transition-state theory on RPBE with r2SCAN+rVV10's prefactor gives a single Bi adatom on bare NiSi(010), in the setting Pnma, whose b is the shortest axis (remark: the same calculation in r2SCAN+rVV10 missed its lab check on barriers; the thin slab distorts; the surface is metastable, as it has a lower form) a Γ_hop per path in the second easiest direction at 25 °C of 27 s⁻¹, a Γ_hop per path in the second easiest direction at 100 °C of 3900 s⁻¹, a Γ_hop per path in the second easiest direction at 250 °C of 1.1e+06 s⁻¹ and a Γ_hop per path in the second easiest direction at 400 °C of 2.6e+07 s⁻¹.
DFT-LDA gives (Mg, Si) co-doped layered hexagonal AlN with 16.7% Mg and 16.7% Si on the cation sites, layers held flat (εxx = εyy = +3% referred to the wurtzite phase's (0001) plane, one SQS realization, Al₃₂Mg₈Si₈N₄₈) (remark: not checked against measurements) a total energy difference with respect to the wurtzite-phase film of 200.0 meV per formula unit.
optB88-vdW//rev-vdW-DF2 gives H₂O adsorbed on Al/Cu-terminated η2-CuAl(001) (axes b < c < a) (remark: the same calculation in rev-vdW-DF2 missed its lab check) an E_ads (negative if bound) of -0.76 eV.
optB86b-vdW predicts that a parallel bilayer of GaSe-type GaTe in AbbA BccB stacking (sites lettered from the bottom, anions in capitals) (remark: not checked against measurements) has a VBM relative to the vacuum level above of -5.081 eV and a conduction band edge with respect to the vacuum level above the slab of -4.174 eV.
HSE06 on r2SCAN geometries predicts that substitutional Si on the C site at a pure-edge threading dislocation (b = a) in silicon carbide (SiC) (P6₃mc, No. 186) (4H polytype, b = 1/3⟨11-20⟩, line direction [0001], slip plane (1-100), lowest-energy core found, defect spacing 10.1 Å along the line) (remark: the same calculation in r2SCAN missed its lab check in Si; the clean core has a lower form, which was corrected for; may not be converged with the cell's size; a better reconstructed core would probably bind less) has a defect–dislocation binding energy at EF = EV + 0.97 eV, positive for attraction of 5.89 eV and a defect–dislocation binding energy at EF = EV + 1.89 eV, positive for attraction of 5.77 eV.
DFT-LDA gives (Zn, Si)-codoped w-GaN with Zn on 8.33% and Si on 8.33% of cation sites (ε = +2% (biaxial), (0001) film, Ga₄₀Zn₄Si₄N₄₈ SQS supercell, collective wurtzite-to-wurtzite inversion via the layered-hexagonal geometry) (remark: the same calculation in r2SCAN+rVV10 missed its lab check; real films switch at far lower fields) a forward intrinsic coercive field (maximum-slope estimate from the switching path) of 37.3 MV/cm and an Ec (intrinsic, max. path slope, backward) of 36.8 MV/cm.
DFT (PBEsol) predicts that the band of the antisymmetric C-H stretch of CH3 bonded to N (the lower in wavenumber of 2 such; 2 modes per cell) at the reacting site before the step O-H* + O-SiMe2(NMe2)* → (O)2SiMe2* + HNMe2 (earlier: SiMe2(NMe2)2 binds at O-H and loses NMe2 as HNMe2) on amorphous InGaZnO₄ surface model (OH coverage = 6.9 nm⁻²) (simulation cell of 1.2 nm²) (remark: not checked against measurements; one small patch, and a learned potential made the glass; rough, from few k-points) has an infrared intensity per cell, sum of the two in-plane polarizations of 43 km/mol.
ωB97M-V/SMD//B3LYP-D4 gives hydrolysis of Si-O in Si(OH)₃-OH by water with H₂SO₄ assisting, in aqueous solution (3 additional explicit water molecules, 1 M preassociated etchant, associative pathway) (remark: this method missed its lab check) an Eel(product complex) − Eel(separated reactants) of -45.1 kJ mol⁻¹.
ωB97M-V/C-PCM//B3LYP-D4 predicts that the aqueous oxidation of Si(OSiH₃)₂(OH)-CH₃ (low-k organosilicate cluster model) at its Si-C bond by HO₂⁻ (3 more waters included explicitly, 1 mol dm⁻³ etchant, oxidation proceeds stepwise) (remark: this method missed its lab check) has a relative Gibbs energy of the pre-reactive complex (25 °C, separated reactants as zero) of -10.5 kJ mol⁻¹, a free energy of the Si–O bond-forming transition state TS1 relative to the isolated reactants at 25 °C of 31.6 kJ mol⁻¹, a free energy of the adduct intermediate relative to the isolated reactants at 25 °C of 15.7 kJ mol⁻¹ and a ΔG of the product complex vs. separated reactants (25 °C) of -346.8 kJ mol⁻¹.
r2SCAN meta-GGA predicts that amorphous LaAlO₃ with one added In atom (q = +3 e, averaged over the simulation cells) (remark: a learned potential made the glass) has a Bader net charge qB of In at the top of the migration barrier of 1.84 e, a total spin moment at the transition state (TS) of the hop of 0.0 μB, a distance between In and the closest neighboring atom in the activated state of migration of 1.96 Å and a strain energy of the glass at the transition state of migration of 6.77 eV.
rev-vdW-DF2 gives the reaction HCOOH* → CHOH* + O* on Ru(0001) precovered with 2.9 PF3 per nm² (1.02 nm² cell) (remark: this method missed its lab check on clean surfaces' barriers) a transition-state energy relative to the adsorbed reactant of 0.77 eV and a TS energy shift, covered minus clean surface, gas-referenced of 0.07 eV.
HSE06 hybrid DFT predicts that a substitutional Be impurity next to a substitutional Ge impurity in cubic diamond (carbon) (q = -1, S = 1/2, approximately C_3v symmetry) has a total spin population on the Be atoms of 0.21 electrons, a total spin population on the C atoms of 0.52 electrons and a total spin population on the Ge atoms of 0.28 electrons.
PBEsol on HSE06 geometries predicts that a substitutional Mg impurity at the Hf site next to a substitutional Ti impurity at the Hf site in monoclinic hafnia (charge -1, spin 1/2, about C1 symmetry, nucleus: O with 3 Hf at 2.05 to 2.19 Å, 2.61 Å from the atom with the most spin) (remark: this charge is never the stable one; the sign means little, as η is near 1) has a ¹⁷O quadrupole coupling constant of 1.46 MHz.
rev-vdW-DF2 predicts that the band of the C-H stretch of CH bonded to three Si (one mode per cell) at the reacting site before the step Cl* + H* → HCl(g) (at neighbouring atoms of two dimers in one row (Si-Cl and C-H)) on otherwise pristine 2×1-reconstructed silicon (001) surface (simulation cell of 2.4 nm²) (remark: not checked against measurements) has an infrared intensity I⊥ (per cell, field perpendicular to the surface plane) of 0.1 km/mol.
r2SCAN meta-GGA predicts that Ni substituting for Al at the coincidence interface of NiAl(110) with N-terminated wurtzite AlN(000-1) (substituting for Al 0.9 Å from the interface plane, one antisite atom per 0.93 nm², matched at 8:11 surface cells, rotated by 12.4°, AlN strained by 3.7% and -2.7%) (remark: not checked against measurements; an idealized interface, with no sites tried inside the AlN) has an E_seg vs. substitutional solute in bulk NiAl (E_seg < 0: segregation favored) of -0.15 eV.
ωB97M-V//r2SCAN+rVV10 predicts that the reaction HfH* + F* + SiH4(g) → HfH2* + SiH3F(g) at a top Hf atom (originally bonded to 6 F) on amorphous HfOF2 (1.39 nm² cell) (remark: not checked against measurements; one site of one small amorphous model) has a ΔE of ligand uptake of 0.93 eV.
HSE06 on r2SCAN geometries gives (10-10) cleavage with Li occupying interstitial sites on the fracture plane in gallium(III) nitride (GaN) (P6₃mc, No. 186) (wurtzite phase, Li areal density 1.51 nm⁻², i.e. 1 per 4 in-plane primitive cells, no net charge, cleavage between atomic layers separated by 1.84 Å, mixed Ga/N termination on each side) (remark: not checked against measurements) a change in relaxed ideal work of fracture per Li atom (energy at the new surface minus that in the bulk, negative if embrittling) of -3.01 eV, a relaxed (W_sep − W_sep,pure)/W_sep,pure of -20.3 % and a relaxed cleavage energy (sum over both faces) of 2.85 J m⁻².
HSE06 hybrid DFT gives a substitutional La impurity at the Zr site next to a substitutional La impurity at the Zr site in zircon (ZrSiO₄) (net charge +2, spin quantum number 2, approx. C2 local symmetry) (remark: the defect's images may have set the spin's place) a total spin population on the La atoms of 0.02 electrons, a total spin population on the O atoms of 4.12 electrons, a total spin population on the Si atoms of -0.05 electrons and a total spin population on the Zr atoms of -0.08 electrons.
rev-vdW-DF2 predicts that the band of the Ge-H stretch of GeH bonded to Ge and two Si (one mode per cell) at the reacting site after the step Si-H* + Hf(NEtMe)4 → Si-Hf(NEtMe)3* + HNEtMe on (2×1)-reconstructed Si₀.₅Ge₀.₅(100) surface with each dimer atom capped by a single H (simulation cell of 1.2 nm²) (remark: one random arrangement of the alloy; the product may have lower forms) has a harmonic vibrational frequency of 1960 1/cm.
HSE06 on r2SCAN geometries predicts that an O atom (bonded to 3 In; 3.67 Å from the defect) at an O vacancy (charge 0; the missing O was bonded to 4 In; nearest metals In at 1.8 Å, In at 2.0 Å, In at 2.4 Å, In at 2.7 Å and In at 3.9 Å) in amorphous 10:1:1 indium-gallium-zinc oxide (remark: such values missed their lab check; a learned potential made the glass) has an oxygen-17 quadrupolar coupling C_Q of 4.35 MHz.
ωB97M-V/SMD//B3LYP-D4 gives the aqueous cleavage of the Si-O bond of Si(CH3)2(OH)-OH (a cluster model of a low-k organosilicate) by OH⁻ (3 further explicit waters, etchant at 1 mol/L, associative path) (remark: this method missed its lab check; the change with temperature is unreliable) a maximum Gibbs energy rise from the reactants or any minimum to a later transition state at 80 °C of 72.8 kJ mol⁻¹ and a base-10 logarithm of the per-bond Eyring rate in s⁻¹ at 80 °C and an etchant concentration of 1 mol L⁻¹ of 2.1.
r2SCAN ΔSCF on r2SCAN+rVV10 geometries predicts that an O atom (bonded to C, and to Zn of the surface; accepting an H bond from O) of intact adsorbed CO on hydroxylated (0001) surface of wurtzite ZnO with 5.6 bridging OH groups per nm² (surface coverage 0.92 nm⁻²) (remark: the slab has an unscreened polarization field; a bond of the surface opens) has a relaxation contribution to the O 1s chemical shift with respect to the substrate peak of 0.72 eV.
HSE06 hybrid DFT gives an N vacancy near the Si₃N₄-on-Si(001) interface after O addition to the defect (2.1 Å deep in a-Si₃N₄, measured from interface 1) (remark: one site in one model; not checked against measurements) a detachment energy of oxygen as a free atom, with the charge state staying at 0 of 7.56 eV.
r2SCAN meta-GGA gives a Ga atom (bonded to 5 O; 3.96 Å from the defect) (the higher in coupling of 2 such) at an O vacancy (charge +2; the missing O was bonded to 4 In; nearest metals In at 2.2 Å, In at 2.4 Å, In at 2.6 Å, In at 2.7 Å and In at 3.5 Å) in a-In-Ga-O (cation ratio In:Ga = 2:1) (remark: such values missed their lab check; a learned potential made the glass) a C_Q (e²qQ/h) of ⁷¹Ga of -17.7 MHz and an electric-field-gradient (EFG) asymmetry η of 0.41.